Calculated properties

At the r2SCAN with HSE06 band edges level, a S vacancy (VS) in orthorhombic RbLiHfS$_3$ (Cmcm, No. 63) (site 8f at 0 0.38 0.54, in the growth that favours it most) (remark: further charges may be stable) shows a midgap formation energy of 0.02 eV.